## MgTi₂O₄ [R3m], S_{O} center (site 4 of 4), 1 of 16 replaced
r2SCAN results
substitution energy: 4.07 eV

## BaCaZn₂Ga₂ [P3̄m1], Cd_{Ga} center, 1 of 8 replaced
LDA results
remark: doubtful: it includes the strain energy of another functional's geometry
substitution energy: 0.54 eV

## IrAl₃ [Pnma], In_{Al} center (site 1 of 2), 1 of 24 replaced
PBEsol results
substitution energy: 0.75 eV

## TiFeO₄ [I4̄m2], Co_{Fe} center, 1 of 5 replaced
HSE06 results
substitution energy: 1.39 eV

## CaRhGe₂ [C2/m], Ru_{Rh} center, 1 of 8 replaced
HSE06 results
substitution energy: 1.15 eV

## Ni₃Ge₂ [P2/c], As_{Ge} center (6-fold site), 1 of 12 replaced
PBEsol results
substitution energy: 0.33 eV

## Ca₅Bi₃O [Fmmm], Ge_{Bi} center (9-fold site), 1 of 12 replaced
PBEsol results
substitution energy: 0.60 eV

## CaTl₂O₄ [Cmcm], Ba_{Ca} center, 1 of 6 replaced
LDA results
remark: doubtful: it includes the strain energy of another functional's geometry
substitution energy: 0.87 eV

## TlIn4I5 [C2/m], Pb substituting for In (site 2 of 2), 1 in 12
LDA results
remark: doubtful: it includes the strain energy of another functional's geometry
substitution energy: 0.71 eV

## YSnSe2O [Cmme], Lu substituting for Y, 1 in 6
HSE06+D3(BJ) results
remark: doubtful: it includes the strain energy of another functional's geometry
substitution energy: 0.29 eV

## Sc3As2Te [P63/mmc], Cl substituting for Te, 1 in 8
HSE06 results
remark: doubtful: it includes the strain energy of another functional's geometry
substitution energy: 0.38 eV

## TaNb2CN2 [P3m1], Se substituting for C (site 1 of 2), 1 in 8
optB88-vdW results
remark: doubtful: it includes the strain energy of another functional's geometry
substitution energy: 4.65 eV